Within r²SCAN, tin-119 Mössbauer spectra of hexagonal Nb6NiSn2 (space group P-62m) is found to have a chemical isomer shift of tin relative to SnO2 or CaSnO3 of 1.63 mm/s, an electric quadrupole splitting at the tin nucleus of -1.00 mm/s, a main component V_zz of the EFG tensor at Sn of 12.1 ×10²¹ V/m² and an electric field gradient asymmetry η at the tin nucleus of 0.00.